Computed values

Task: estimate the r2SCAN result for Bi2CuAgO4 [P-6m2].
Answer: density 7.599 g cm⁻³, mean nearest-neighbour distance 2.049 Å, cell parameter a 3.687 Å, c 12.13 Å and mean bond length between the Bi site and its 6 nearest neighbours 2.395 Å

Task: estimate the PBEsol result for SnAsSe$_{2}$ [P2$_{1}$/m].
Answer: density 5.976 g cm⁻³, mean nearest-neighbour distance 2.546 Å, cell parameter a 4.527 Å, lattice constant b 3.987 Å, c 10.84 Å and angle β between the conventional lattice vectors a and c 92.35 °

Q: What does r2SCAN give for Li$_{7}$Cu [Pmmm]?
A: The density is 1.285 g cm⁻³, the mean nearest-neighbour distance is 2.764 Å, the cell parameter a is 3.345 Å, the lattice constant b is 6.370 Å, the c is 6.799 Å and the minimum pair distance r$_{min}$ around Cu sites is 2.652 Å.

Q: What does r2SCAN+D3(BJ) give for TiRe$_{2}$S$_{4}$Se$_{2}$ [P3m1]?
A: The density is 6.517 g cm⁻³, the mean nearest-neighbour distance is 2.439 Å, the cell parameter a is 3.334 Å, the c is 18.70 Å and the mean bond length between the Ti site and its 6 nearest neighbours is 2.526 Å.